compound, space group, theory, single-crystal elastic constant C44 [GPa], VRH Poisson's ratio, polycrystalline longitudinal sound velocity [km s⁻¹], polycrystalline transverse sound velocity [km s⁻¹], θ_D from elastic constants [K]
SrAgF4, I4/mcm, PET-MAD-S 1.6 (machine-learned potential), 25.88, 0.332, 4.507, 2.260, 303.4